Simulation summary

a-In–Ga–Zn–O with cation ratio In:Ga:Zn = 1:1:2, Ga atom (bonded to 4 O; 3.47 Å from the defect) at an O vacancy holding two H (charge +2; as one H on metal and a hydroxyl; the missing O was bonded to 1 Ga and 2 Zn; nearest metals Ga at 1.9 Å, Zn at 2.0 Å, Zn at 2.5 Å, Ga at 3.3 Å and Zn at 3.4 Å)
functional: r2SCAN meta-GGA
remark: such values missed their lab check; a learned potential made the glass
⁷¹Ga quadrupolar coupling constant C_Q: -14.6 MHz
electric field gradient asymmetry parameter: 0.36

CH2NH* on Al/Cu-terminated θ-CuAl2(101)
functional: RPBE//rev-vdW-DF2
remark: the same calculation in rev-vdW-DF2 missed its lab check
adsorption energy (negative values indicate binding): -0.96 eV
formation energy referenced to gas-phase CH4, NH3 and H2: 1.50 eV

beta-Ga2O3 (space group C2/m), Li on Ga's site next to Li on Ga's site, charge -1, spin 1/2, on the Ga site with 4 O at a mean 1.84 Å and the Ga site with 4 O at a mean 1.84 Å, about C2 symmetry, nucleus: Ga with 4 O at 1.83 to 1.86 Å, 1.84 Å from the atom with the most spin, mean of 2 alike
functional: DD-PBE0 on HSE06 geometries
remark: the isotropic part lacks core polarization
isotropic hf interaction constant a of ⁶⁹Ga: -66.0 MHz
axial hyperfine coupling constant b of ⁶⁹Ga (with A∥ = a + 2b): 1.24 MHz

m-ZrO2, Au incorporated on the Zr sublattice, total magnetic moment 0 μB for q = +1 and 1 μB for q = 0
functional: HSE06 hybrid DFT
remark: one charge is never the lowest (negative U)
transition level ε(+1/0) measured from the VBM: 1.71 eV
transition level ε(+1/0) measured down from the CBM: 3.58 eV

germanium (100) surface (2×1) whose dimers each carry one hydrogen atom and one OH group, with all the groups on the same side of the row, Cl atom (bonded to Mo; one of 2 alike) of intact adsorbed MoO2Cl2, surface concentration Γ = 0.78 nm⁻²
functional: r2SCAN ΔSCF on r2SCAN+rVV10 geometries
remark: not checked against measurements
Cl 2p3/2 BE shift, initial-state part (reference: Cl bonded to Mo in gas-phase MoO2Cl2): -1.26 eV

HF2⁻-induced Si–N bond scission at the SiF2-NH unit of the silicon nitride model ring SiF2NH(SiH2NH) in water, plus 3 explicit H2O, etchant conc. 1 M, proceeding associatively
functional: DLPNO-CCSD(T)/CBS//B3LYP-D4 plus ωB97M-V/SMD solvation
remark: this method missed its lab check; rough, as its top isn't a saddle; ωB97M-V's Si-N barriers are far below those from measured etch rates
Gibbs free energy barrier at 25 °C (largest rise from the reactants or any preceding minimum): 29.6 kJ mol⁻¹
log10(k_Eyring/s⁻¹) per bond at 25 °C with 1 mol/L etchant: 7.6

4H-SiC, pair made of N at an interstitial site and S incorporated on the C sublattice, 4H polytype, charge 0, spin 1/2, on the hexagonal site of C, about C1 symmetry, nucleus: S with 1 N at 1.59 Å and 3 Si at 2.07 to 2.37 Å, part of the defect, 2.14 Å from the atom with the most spin
functional: HSE06 hybrid DFT
remark: this charge is never the stable one; the isotropic part lacks core polarization
³³S principal hyperfine coupling constant of smallest magnitude: 31.6 MHz
principal component of A(³³S) with the second-largest magnitude: 33.2 MHz
largest-magnitude principal component of A(³³S): 38.8 MHz

p(2×2) buckled-dimer reconstruction of clean Si(100), band of the rock of CH3 bonded to N (the highest in wavenumber of 3 such; 3 modes per cell) at the reacting site after the step HfCp(NMe2)3 → Hf(C5H5)(NMe2)2* + NMe2*, A_cell = 1.2 nm²
functional: rev-vdW-DF2
remark: the product may have lower forms
intensity-weighted band centre (harmonic): 1207 cm⁻¹

quartz-type GeO2, pair made of an O vacancy defect and F incorporated on the O sublattice, most stable configuration of each charge state
functional: DD-r2SCAN
remark: not checked against measurements
minimum principal component of the elastic dipole tensor, charge state -1, Fermi level at the valence band maximum (positive for expansion): -10.0 eV
median eigenvalue of P_ij for q = -1 and E_F = E_v (positive = lattice expansion): -2.5 eV
largest elastic dipole eigenvalue at charge -1, Fermi energy at the valence-band maximum (positive if the lattice expands): 0.0 eV

hafnon (HfSiO4), Pt incorporated on the Si sublattice, atoms exchanged with reservoirs of the pure elements
functional: rev-vdW-DF2 with HSE06 band edges
remark: not checked against measurements
energy of defect formation with the Fermi level at the gap centre: 10.59 eV
thermodynamically stable charge state at E_F = E_VBM + E_g/2: -1 e

cyclo-CH2CH2CH2CHCHCH adsorption structure on Ir(100)
functional: rev-vdW-DF2
shortest adsorbate-to-substrate C–Ir bond distance: 2.14 Å
shortest adsorbate-to-substrate H–Ir bond distance: 1.98 Å
longest carbon-carbon bond length in the adsorbate: 1.53 Å
carbon–hydrogen bond length in the adsorbate: 1.15 Å

SiCl(CH3)3 + CH3SH → SiCl(CH3)2(SCH3) + CH4 (gas-phase protonolysis)
functional: CCSD(T)//ωB97X-D3(BJ)
remark: the same calculation in ωB97M-V missed its lab check on activation energies
enthalpy of activation at 298 K (singlet pathway, from separated reactants): 219.1 kJ mol⁻¹